Relaxed structures from a DFT study of B on Si's site next to Pt on Si's site in Si (Fd-3m)

They can include metastable forms and reference structures, such as a clean host or a free molecule. Learned potentials proposed many of the starting structures, and made any amorphous part.

A periodic cell (BPtSi254, charge +1), relaxed in r2SCAN:
256
Lattice="-10.8885 10.8885 10.8885 10.8885 -10.8885 10.8885 10.8885 10.8885 -10.8885" pbc="T T T"
Si 9.527 9.526 -9.527
Si 8.167 10.887 -8.165
Si 6.81 9.528 -6.799
Si 12.245 9.526 -6.807
Si 10.885 5.444 -5.441
Si 8.172 8.164 -5.435
Si 5.45 10.889 -5.438
Si 9.523 4.082 -4.084
Si 14.976 4.096 -4.07
Si 6.805 6.803 -4.083
Si 12.251 6.81 -4.08
Si 4.084 9.527 -4.083
Si 9.538 9.532 -4.07
Si 6.813 12.251 -4.074
Si 10.885 2.725 -2.722
Si 16.333 2.721 -2.722
Si 8.167 5.445 -2.722
Si 13.604 5.464 -2.702
Si 5.445 8.165 -2.723
Si 10.902 8.164 -2.704
Si 2.723 10.89 -2.723
Si 8.181 10.891 -2.704
Si 5.446 13.619 -2.728
Si 4.082 1.361 -1.362
Si 1.363 4.079 -1.365
Si 6.805 4.084 -1.363
Si 12.251 4.087 -1.356
Si 4.085 6.795 -1.371
Si 9.528 6.81 -1.356
Si 1.363 9.527 -1.362
Si 6.805 9.528 -1.36
Si 4.082 12.256 -1.366
Si 0 -0.001 0.001
Si 5.446 0.003 0
Si 2.723 2.722 0.001
Si 8.172 2.731 -0.002
Si 13.61 2.719 0.001
Si 0.001 5.444 0
Si 5.445 5.443 -0.001
Si 16.33 5.44 0.003
Si 10.902 5.462 -0.002
Si 2.723 8.161 -0.005
Si 8.165 8.169 0.003
Si 0.002 10.889 0.001
Si 5.444 10.891 -0.002
Si 2.721 13.617 -0.006
Si 2.719 19.053 0
Si 4.084 -1.362 1.361
Si 9.527 -1.361 1.36
Si 14.973 -1.362 1.36
Si 1.356 1.366 1.36
Si 6.81 1.367 1.362
Si 12.245 1.359 1.36
Si 17.694 1.359 1.361
Si 4.084 4.084 1.361
Si 9.538 4.096 1.366
Si 14.969 4.08 1.363
Si 1.363 6.804 1.361
Si 6.805 6.806 1.362
Si 12.267 6.834 1.383
Si -1.358 9.529 1.363
Si 4.083 9.526 1.36
Si 9.531 9.526 1.36
Si 6.806 12.249 1.362
Si 1.362 12.253 1.36
Si 4.083 14.972 1.36
Si 1.355 17.689 1.362
Si 10.888 -2.721 2.721
Si 16.334 -2.723 2.725
Si 2.72 0.002 2.723
Si 8.167 0.001 2.721
Si 13.608 0 2.724
Si -0.009 2.731 2.725
Si 5.45 2.729 2.723
Si 10.888 2.723 2.723
Si 16.332 2.719 2.722
Si 2.723 5.444 2.723
Si 13.609 5.442 2.723
Si 8.181 5.462 2.725
Si 0.002 8.167 2.722
Si 5.444 8.164 2.725
Si 10.924 8.218 2.733
Si -2.721 10.889 2.723
Si 2.721 10.89 2.724
Si 8.168 10.887 2.721
Si -0.001 13.61 2.723
Si 5.443 13.61 2.721
Si 2.721 16.332 2.721
Si -0.007 19.049 2.723
Si 14.971 -4.085 4.083
Si 6.806 -1.362 4.081
Si 12.244 -1.362 4.088
Si -1.364 1.363 4.084
Si 4.084 1.365 4.082
Si 9.524 1.361 4.086
Si 14.973 1.359 4.087
Si 1.358 4.086 4.084
Si 6.813 4.092 4.084
Si 12.246 4.083 4.086
Si -1.365 6.81 4.081
Si 4.082 6.801 4.089
Si 9.552 6.832 4.08
Si 1.362 9.526 4.087
Si 6.806 9.528 4.083
Si -1.361 12.252 4.086
Si 4.084 12.255 4.088
Si 1.36 14.974 4.086
Si -1.37 17.685 4.084
Si 5.444 -5.444 5.443
Si 2.722 -2.722 5.442
Si 8.166 -2.723 5.443
Si 13.611 -2.721 5.444
Si 0 0.001 5.445
Si 5.443 0 5.442
Si -2.722 2.725 5.447
Si 2.721 2.722 5.445
Si 8.166 2.725 5.447
Si 13.61 2.723 5.444
Si -0.003 5.444 5.447
Si 10.89 5.453 5.442
Si -2.741 8.164 5.43
Si 8.17 8.167 5.442
Si -0.001 10.889 5.444
Si 5.443 10.887 5.444
Si -2.731 13.608 5.442
Si 10.88 0.002 5.453
Si 5.446 5.438 5.453
Si 2.721 8.16 5.451
Si 2.719 13.619 5.453
Si 6.808 -4.086 6.802
Si 12.251 -4.087 6.802
Si 4.081 -1.359 6.802
Si 9.514 -1.365 6.819
Si 1.358 1.364 6.805
Si 6.8 1.359 6.809
Si 12.247 1.361 6.808
Si -1.361 4.082 6.81
Si 4.078 4.072 6.819
Si 9.528 4.087 6.805
Si 14.967 4.096 6.795
Si -4.088 6.81 6.805
Si 1.36 6.797 6.814
Si 6.807 6.805 6.806
Si 12.252 6.832 6.78
Si -1.375 9.532 6.795
Si 4.083 9.526 6.806
Si 9.554 9.524 6.779
Si -4.11 12.247 6.78
Si 6.809 12.247 6.802
Si 1.36 12.252 6.808
Si 13.61 -5.461 8.15
Si 8.183 10.889 8.15
Si 8.167 -5.445 8.166
Si 5.441 -2.72 8.163
Si 10.889 -2.723 8.167
Si 2.721 0.001 8.165
Si 8.146 0.006 8.186
Si 0.002 2.72 8.175
Si 5.446 2.708 8.185
Si 10.885 2.725 8.166
Si -2.723 5.445 8.165
Si 2.719 5.429 8.185
Si 8.165 5.443 8.167
Si 13.607 5.462 8.151
Si -5.447 8.169 8.168
Si -0.009 8.164 8.16
Si 5.445 8.166 8.165
Si 10.89 8.167 8.162
Si -8.165 10.887 8.164
Si -2.74 10.891 8.151
Si 2.721 10.887 8.166
Si -5.446 13.608 8.162
Si 6.808 -6.808 9.524
Si 9.53 -4.086 9.524
Si 9.524 1.359 9.533
Si -4.081 4.084 9.527
Si 6.8 4.082 9.532
Si 12.248 4.092 9.519
Si -6.806 6.806 9.527
Si -1.362 6.803 9.527
Si 4.082 6.805 9.528
Si 9.527 6.805 9.525
Si -9.527 9.528 9.526
Si -4.084 9.528 9.527
Si 1.355 9.528 9.523
Si 6.815 9.525 9.517
Si 4.083 12.247 9.527
Si -1.37 12.251 9.519
Si 4.098 -4.054 9.556
Si 6.776 -1.376 9.556
Si 1.378 -1.339 9.556
Si 4.061 1.344 9.556
Si -1.336 1.358 9.554
Si 1.364 4.058 9.554
Si 8.166 -8.168 10.888
Si 8.17 -2.72 10.891
Si 0.035 0.01 10.94
Si -2.718 2.72 10.89
Si 2.711 2.686 10.94
Si 8.148 2.708 10.886
Si -5.444 5.443 10.888
Si 0.002 5.44 10.89
Si 5.441 5.446 10.891
Si 10.879 5.438 10.886
Si -2.721 8.165 10.888
Si 2.719 8.166 10.887
Si 8.167 8.166 10.888
Si -0.007 10.889 10.883
Si 5.449 10.887 10.883
Si 2.774 -2.654 10.957
Si 5.375 -0.052 10.957
Si 9.514 -6.792 12.245
Si 6.776 -4.054 12.235
Si -1.335 4.056 12.247
Si 4.084 4.079 12.248
Si -4.073 6.795 12.248
Si 6.776 1.344 12.272
Si 9.514 4.072 12.254
Si 1.361 6.804 12.25
Si 6.804 6.805 12.25
Si 1.501 1.221 12.367
Pt 3.881 -1.159 12.452
Si 8.146 -5.425 13.617
Si 5.376 -2.654 13.559
Si 0.038 2.683 13.61
Si 5.392 2.686 13.621
Si -2.706 5.427 13.611
Si 2.723 5.442 13.609
Si 8.148 5.429 13.613
Si -5.439 8.161 13.61
B 2.628 0.093 13.704
Si 1.501 -1.244 14.832
Si 3.965 1.221 14.832
Si 6.8 -6.802 14.97
Si 4.061 -4.055 14.954
Si 6.776 -1.339 14.954
Si -1.35 1.355 14.966
Si -4.08 4.079 14.97
Si 1.367 4.071 14.966
Si 6.778 4.058 14.969
Si -6.805 6.804 14.969
Si -1.358 6.801 14.97
Si 5.446 -5.426 16.319
Si 2.711 -2.671 16.297
Si 0.038 -0.001 16.294
Si 5.392 0.01 16.297
Si -2.718 2.72 16.33
Si 2.723 2.684 16.294
Si 0.002 5.44 16.33
Si 5.443 5.44 16.331
Si 4.084 -1.363 17.69
Si 1.367 1.355 17.682
Si -1.357 4.079 17.69
Si 4.086 4.056 17.667
Si 0.002 2.72 19.051
Si -1.358 1.359 20.412

A periodic cell (BPtSi254, net moment 1 μB), relaxed in r2SCAN:
256
Lattice="-10.8885 10.8885 10.8885 10.8885 -10.8885 10.8885 10.8885 10.8885 -10.8885" pbc="T T T"
Si 9.539 9.528 -9.527
Si 10.938 8.226 -8.152
Si 8.174 10.889 -8.166
Si 9.559 6.838 -6.812
Si 6.809 9.528 -6.807
Si 5.445 5.434 -5.431
Si 10.891 5.455 -5.447
Si 8.173 8.168 -5.446
Si 5.445 10.886 -5.445
Si 4.08 4.066 -4.063
Si 9.529 4.088 -4.085
Si 14.969 4.103 -4.1
Si 6.809 6.805 -4.083
Si 12.256 6.838 -4.115
Si 4.083 9.526 -4.083
Si 9.546 9.531 -4.102
Si 6.806 12.248 -4.085
Si 4.085 14.981 -4.074
Si 5.441 2.696 -2.692
Si 10.883 2.724 -2.721
Si 16.334 2.735 -2.732
Si 2.717 5.425 -2.701
Si 8.164 5.44 -2.72
Si 13.606 5.465 -2.741
Si 5.445 8.164 -2.722
Si 10.889 8.168 -2.729
Si 8.176 10.887 -2.732
Si 5.444 13.607 -2.723
Si 2.722 16.348 -2.706
Si 9.52 1.358 -1.356
Si 14.972 1.369 -1.367
Si 6.799 4.078 -1.355
Si 12.248 4.093 -1.372
Si 4.083 6.802 -1.36
Si 9.527 6.805 -1.365
Si 6.811 9.526 -1.367
Si 4.082 12.248 -1.361
Si 1.363 14.979 -1.356
Si 6.809 14.965 -1.365
Si 4.067 1.324 -1.313
Si 1.367 4.051 -1.328
Si 10.888 0 0.002
Si 16.334 0.004 -0.002
Si 8.136 2.696 0.003
Si 13.609 2.729 -0.007
Si 0.001 5.437 0.002
Si 5.438 5.44 0.005
Si 10.875 5.435 -0.002
Si 2.718 8.164 -0.002
Si 8.166 8.164 -0.001
Si 13.606 8.164 -0.002
Si 5.446 10.887 -0.002
Si 2.722 13.611 0.002
Si 8.167 13.607 0
Si 5.449 16.325 -0.005
Si 0.026 16.363 0.003
Si 0.05 0.014 0.06
Si 2.707 2.672 0.06
Si 9.525 -1.361 1.361
Si 14.972 -1.361 1.361
Si 6.757 1.324 1.376
Si 12.249 1.365 1.359
Si 17.698 1.36 1.362
Si -1.343 4.064 1.365
Si 4.082 4.071 1.362
Si 9.507 4.066 1.364
Si 14.971 4.083 1.36
Si 1.362 6.801 1.362
Si 6.804 6.802 1.361
Si 12.241 6.799 1.36
Si -1.362 9.527 1.36
Si 4.083 9.526 1.361
Si 9.527 9.526 1.361
Si 1.357 12.249 1.359
Si 6.804 12.248 1.362
Si -1.345 14.991 1.364
Si 4.083 14.973 1.361
Si 1.398 17.742 1.376
Si 1.487 1.235 1.51
Pt 3.849 -1.127 1.595
Si 10.888 -2.721 2.722
Si 16.334 -2.725 2.726
Si 8.161 -0.001 2.721
Si 13.609 0.001 2.724
Si 0.029 2.693 2.72
Si 5.384 2.672 2.736
Si 10.885 2.721 2.723
Si 16.333 2.721 2.72
Si -2.712 5.434 2.721
Si 2.721 5.436 2.723
Si 8.145 5.425 2.727
Si 13.608 5.443 2.721
Si 0.001 8.165 2.72
Si 5.446 8.164 2.726
Si 10.881 8.159 2.723
Si -2.722 10.89 2.721
Si 2.72 10.889 2.724
Si 8.167 10.887 2.724
Si 0 13.614 2.723
Si 5.442 13.611 2.722
Si 2.723 16.337 2.721
Si -2.703 16.353 2.727
B 2.607 0.114 2.837
Si 4.067 -4.035 4.046
Si 6.757 -1.346 4.046
Si 1.487 -1.213 3.957
Si 3.934 1.235 3.957
Si 9.52 -4.078 4.08
Si 14.972 -4.089 4.091
Si 12.249 -1.363 4.087
Si -1.353 1.363 4.085
Si 9.523 1.361 4.083
Si 14.972 1.364 4.086
Si -4.082 4.081 4.081
Si 1.359 4.075 4.085
Si 6.772 4.051 4.076
Si 12.247 4.085 4.085
Si -1.359 6.804 4.082
Si 4.082 6.801 4.082
Si 9.517 6.794 4.085
Si -4.084 9.528 4.082
Si 1.358 9.526 4.086
Si 6.811 9.526 4.091
Si 12.245 9.525 4.083
Si 4.085 12.249 4.087
Si -1.364 12.251 4.085
Si -4.073 14.981 4.085
Si 1.361 14.976 4.083
Si 5.441 -5.414 5.418
Si 10.883 -5.443 5.446
Si 2.707 -2.662 5.394
Si 8.136 -2.719 5.418
Si 0.029 -0.002 5.415
Si 5.384 0.014 5.394
Si 10.885 0.001 5.444
Si -2.722 2.721 5.443
Si 2.724 2.693 5.415
Si 8.155 2.719 5.441
Si 13.609 2.728 5.45
Si 0.001 5.443 5.443
Si 5.442 5.437 5.443
Si 10.886 5.445 5.449
Si -2.721 8.166 5.441
Si 2.724 8.165 5.443
Si -5.446 10.888 5.445
Si -0.006 10.89 5.45
Si -2.724 13.612 5.449
Si 2.721 13.614 5.444
Si 13.609 -2.729 5.451
Si 8.176 8.165 5.457
Si 5.451 10.89 5.451
Si 9.529 -6.807 6.811
Si 6.799 -4.077 6.8
Si 12.248 -4.094 6.815
Si 4.082 -1.361 6.794
Si 9.507 -1.359 6.789
Si 1.359 1.363 6.797
Si 6.772 1.354 6.773
Si 12.247 1.363 6.808
Si -1.359 4.081 6.803
Si 4.079 4.064 6.787
Si 9.522 4.081 6.804
Si -4.079 6.801 6.799
Si 1.362 6.804 6.803
Si 6.805 6.801 6.805
Si 12.252 6.81 6.813
Si -6.806 9.527 6.807
Si -1.371 9.525 6.815
Si 4.084 9.527 6.806
Si 9.544 9.53 6.825
Si -4.088 12.247 6.813
Si 1.358 12.251 6.808
Si 6.816 12.251 6.815
Si 8.145 0.004 8.147
Si 10.891 -8.17 8.177
Si 8.164 -5.442 8.162
Si 5.438 -2.717 8.163
Si 10.875 -2.724 8.157
Si 2.721 0 8.158
Si 13.608 -0.001 8.166
Si 0.001 2.72 8.166
Si 5.442 2.721 8.159
Si 10.886 2.727 8.168
Si -2.72 5.442 8.164
Si 2.723 5.434 8.156
Si 8.17 5.446 8.169
Si -5.439 8.161 8.159
Si 0.003 8.166 8.165
Si 5.446 8.165 8.166
Si 10.914 8.169 8.196
Si -8.166 10.887 8.171
Si -2.738 10.888 8.182
Si 2.723 10.89 8.166
Si 8.185 10.893 8.187
Si 6.809 -6.806 9.527
Si 4.083 -4.082 9.524
Si 9.527 -4.087 9.527
Si 1.362 -1.361 9.523
Si 6.804 -1.361 9.524
Si 12.241 -1.362 9.521
Si -1.359 1.359 9.526
Si 4.082 1.36 9.523
Si 9.517 1.362 9.517
Si 1.362 4.081 9.526
Si 6.805 4.083 9.524
Si -6.79 6.827 9.55
Si -1.355 6.801 9.523
Si 4.084 6.799 9.522
Si 9.532 6.811 9.533
Si -4.106 9.511 9.55
Si 1.362 9.528 9.528
Si 6.808 9.527 9.529
Si 9.559 -9.534 9.56
Si -9.491 9.542 9.576
Si 8.173 -8.168 10.89
Si 5.445 -5.445 10.886
Si 8.166 -2.723 10.886
Si 0.001 -0.002 10.888
Si 5.446 0.004 10.887
Si 10.881 0.001 10.882
Si 2.724 2.721 10.888
Si 8.176 2.735 10.887
Si 0.003 5.443 10.889
Si 5.446 5.444 10.888
Si -2.715 8.161 10.883
Si 2.723 8.164 10.886
Si 8.17 8.172 10.894
Si -8.055 8.243 10.966
Si -5.521 10.776 10.965
Si 6.811 -4.089 12.249
Si 4.083 -1.361 12.248
Si 1.358 1.364 12.249
Si 6.811 1.369 12.249
Si -1.371 4.092 12.247
Si 4.084 4.083 12.249
Si -4.106 6.827 12.234
Si 6.808 6.806 12.25
Si 1.362 6.806 12.251
Si -5.522 8.243 13.499
Si 5.446 -2.725 13.609
Si 2.72 0.001 13.611
Si -0.006 2.728 13.612
Si 5.451 2.729 13.612
Si 2.723 5.443 13.612
Si -2.738 5.46 13.61
Si 4.082 -4.083 14.971
Si -1.364 1.363 14.974
Si 4.085 1.365 14.972
Si -4.088 4.09 14.969
Si 1.358 4.085 14.974
Si 5.444 -5.446 16.33
Si 2.722 -2.721 16.333
Si 0 0.001 16.336
Si -2.724 2.727 16.335
Si 2.721 2.721 16.336
Si 1.361 1.361 17.698

A periodic cell (BPtSi254, charge -1), relaxed in r2SCAN:
256
Lattice="-10.8885 10.8885 10.8885 10.8885 -10.8885 10.8885 10.8885 10.8885 -10.8885" pbc="T T T"
Si 8.167 10.887 -8.164
Si 6.813 9.525 -6.796
Si 12.245 9.525 -6.804
Si 10.887 5.446 -5.437
Si 8.179 8.165 -5.428
Si 5.452 10.89 -5.437
Si 14.971 4.088 -4.078
Si 6.806 6.799 -4.084
Si 12.253 6.81 -4.072
Si 4.085 9.527 -4.083
Si 9.549 9.528 -4.057
Si 6.818 12.251 -4.072
Si 10.887 2.729 -2.72
Si 2.724 5.441 -2.725
Si 8.173 5.448 -2.718
Si 13.617 5.455 -2.711
Si 5.448 8.166 -2.722
Si 10.926 8.175 -2.68
Si 2.723 10.891 -2.723
Si 8.189 10.895 -2.698
Si 5.445 13.627 -2.735
Si 14.968 1.361 -1.359
Si 1.363 4.082 -1.36
Si 6.806 4.082 -1.367
Si 12.253 4.094 -1.356
Si 17.7 4.071 -1.367
Si 4.084 6.805 -1.361
Si 9.537 6.813 -1.353
Si 1.361 9.53 -1.36
Si 6.811 9.527 -1.359
Si 4.085 12.259 -1.369
Si 5.447 0.005 -0.004
Si 16.331 -0.002 0.001
Si 2.726 2.719 -0.002
Si 8.179 2.738 -0.001
Si 13.61 2.725 0.002
Si 19.057 2.716 0.001
Si 0.005 5.441 0.001
Si 5.448 5.445 -0.001
Si 10.926 5.486 0.009
Si 2.723 8.167 0.001
Si 8.175 8.174 0.008
Si -0.004 10.888 0.002
Si 5.447 10.893 -0.003
Si 2.72 13.618 -0.008
Si 2.717 19.052 -0.004
Si 4.081 -1.36 1.359
Si 14.97 -1.364 1.363
Si 1.36 1.361 1.36
Si 6.813 1.37 1.359
Si 12.245 1.362 1.359
Si 17.692 1.361 1.364
Si 4.085 4.083 1.361
Si 9.549 4.109 1.362
Si 14.973 4.09 1.359
Si 1.361 6.807 1.364
Si 6.811 6.807 1.361
Si 12.307 6.873 1.37
Si 4.085 9.529 1.363
Si 9.548 9.53 1.364
Si 6.813 12.247 1.362
Si 1.359 12.254 1.359
Si 4.083 14.972 1.359
Si 1.351 17.686 1.359
Si -1.362 20.413 1.361
Si 5.442 -2.721 2.721
Si 16.335 -2.726 2.727
Si 2.721 0.001 2.724
Si 8.167 0.002 2.721
Si 13.609 0.001 2.723
Si -0.002 2.724 2.723
Si 5.452 2.729 2.724
Si 10.889 2.728 2.724
Si 16.33 2.725 2.722
Si 2.723 5.443 2.724
Si 8.189 5.468 2.728
Si 13.613 5.456 2.72
Si -0.004 8.168 2.722
Si 5.447 8.163 2.727
Si 10.956 8.239 2.742
Si 2.72 10.889 2.723
Si 8.18 10.891 2.725
Si -0.006 13.609 2.724
Si 5.446 13.608 2.718
Si 2.719 16.332 2.721
Si -0.008 19.047 2.724
Si 4.08 -4.082 4.083
Si 9.528 -4.082 4.081
Si 6.803 -1.358 4.083
Si 12.248 -1.362 4.084
Si -1.363 1.363 4.087
Si 4.085 1.365 4.085
Si 9.526 1.364 4.085
Si 14.974 1.362 4.087
Si 1.359 4.084 4.087
Si 6.818 4.094 4.085
Si 12.252 4.092 4.08
Si -1.372 6.81 4.08
Si 4.085 6.797 4.092
Si 9.568 6.846 4.072
Si 1.359 9.525 4.087
Si 6.813 9.528 4.081
Si -1.37 12.247 4.08
Si 4.084 12.25 4.084
Si 1.357 14.973 4.085
Si 6.804 14.97 4.081
Si -1.373 17.68 4.085
Si 10.889 -5.442 5.443
Si 2.722 -2.72 5.448
Si 8.168 -2.721 5.439
Si 13.614 -2.724 5.442
Si 5.442 0 5.448
Si 10.886 0.001 5.446
Si -2.725 2.729 5.446
Si 13.609 2.728 5.443
Si -0.007 5.446 5.446
Si 10.892 5.458 5.44
Si -2.764 8.175 5.406
Si 8.177 8.169 5.444
Si -0.006 10.89 5.443
Si 5.446 10.884 5.442
Si -2.736 13.606 5.44
Si 2.721 13.613 5.446
Si 8.163 13.61 5.443
Si 5.443 16.33 5.439
Si 0.001 0.001 5.451
Si 2.72 2.721 5.451
Si 8.164 2.723 5.452
Si 5.445 5.431 5.461
Si 2.72 8.158 5.452
Si 6.811 -4.09 6.794
Si 12.252 -4.082 6.804
Si 4.085 -1.363 6.813
Si 9.522 -1.361 6.81
Si 1.363 1.358 6.814
Si 6.8 1.357 6.817
Si 12.247 1.364 6.807
Si -1.358 4.08 6.812
Si 4.082 4.06 6.832
Si 9.53 4.09 6.802
Si 14.971 4.109 6.783
Si -4.091 6.813 6.796
Si 1.359 6.792 6.817
Si 6.811 6.804 6.804
Si 12.261 6.846 6.764
Si -1.387 9.528 6.783
Si 4.083 9.525 6.806
Si 9.536 9.537 6.796
Si -4.124 12.238 6.764
Si 6.804 12.247 6.804
Si 1.357 12.251 6.807
Si -1.368 14.969 6.802
Si 13.604 5.468 8.142
Si -2.747 10.895 8.142
Si 10.889 -8.167 8.169
Si 8.17 -5.448 8.162
Si 5.457 -2.735 8.156
Si 10.894 -2.721 8.164
Si 2.724 -0.003 8.179
Si 8.155 -0.007 8.177
Si 0.004 2.718 8.18
Si 5.435 2.684 8.209
Si 10.881 2.723 8.168
Si -2.726 5.448 8.159
Si 2.716 5.42 8.191
Si 8.162 5.437 8.17
Si -5.453 8.175 8.157
Si -0.017 8.165 8.153
Si 5.444 8.162 8.167
Si 10.889 8.169 8.155
Si 2.719 10.887 8.166
Si 8.168 10.886 8.164
Si -5.447 13.61 8.155
Si 5.443 13.605 8.164
Si 9.528 -9.53 9.528
Si 4.1 -4.068 9.543
Si 9.539 -4.09 9.521
Si 6.791 -1.379 9.542
Si 9.516 1.357 9.532
Si -4.078 4.082 9.526
Si 6.797 4.073 9.535
Si 12.248 4.095 9.514
Si -6.806 6.807 9.521
Si -1.36 6.799 9.526
Si 4.083 6.799 9.529
Si 9.528 6.804 9.522
Si -4.086 9.527 9.521
Si 1.351 9.525 9.52
Si 6.805 9.526 9.527
Si -6.806 12.247 9.519
Si -1.373 12.251 9.514
Si 1.419 -1.353 9.596
Si -1.32 1.35 9.568
Si 4.075 1.302 9.596
Si 1.372 4.042 9.568
Si 5.457 -5.455 10.875
Si 8.177 -2.736 10.875
Si -2.712 2.722 10.891
Si 8.124 2.684 10.898
Si -5.444 5.445 10.884
Si 0 5.433 10.891
Si 5.436 5.435 10.897
Si 10.872 5.431 10.887
Si -2.723 8.166 10.884
Si 2.717 8.163 10.886
Si 8.165 8.162 10.888
Si -10.886 10.884 10.886
Si -0.008 10.89 10.88
Si 2.894 -2.635 10.976
Si 5.358 -0.173 10.975
Si 0.067 0.02 10.961
Si 2.702 2.654 10.961
Si 9.523 -6.801 12.249
Si 6.792 -4.07 12.232
Si 9.52 -1.363 12.247
Si -4.084 6.805 12.249
Si 6.803 6.799 12.249
Si -1.362 9.527 12.247
Si 6.737 1.303 12.258
Si -1.353 4.074 12.259
Si 4.08 4.062 12.252
Si 9.501 4.061 12.25
Si 1.363 6.797 12.25
Si 1.478 1.243 12.438
Pt 3.824 -1.101 12.51
Si 5.359 -2.637 13.437
Si 8.156 -5.434 13.604
Si 8.154 -0.003 13.608
Si 0.018 2.703 13.606
Si 5.371 2.654 13.63
Si -2.72 5.442 13.608
Si 2.719 5.43 13.613
Si 8.142 5.42 13.617
Si 0.002 8.164 13.607
B 2.599 0.121 13.73
Si 4.075 -4.015 14.913
Si 6.737 -1.353 14.913
Si 1.479 -1.173 14.853
Si 3.895 1.242 14.852
Si 6.8 -6.794 14.968
Si -1.354 1.37 14.981
Si 6.764 4.042 14.96
Si 1.351 4.076 14.981
Si 4.082 6.797 14.969
Si 5.435 -5.402 16.294
Si 2.702 -2.649 16.264
Si 0.019 -0.005 16.313
Si 5.371 0.019 16.264
Si 2.727 2.702 16.313
Si 5.441 5.433 16.332
Si 4.08 -1.359 17.673
Si 1.351 1.37 17.686
Si -1.36 4.082 17.692
Si 4.073 4.073 17.684
Si 2.719 0.003 19.04
Si 1.363 -1.361 20.408
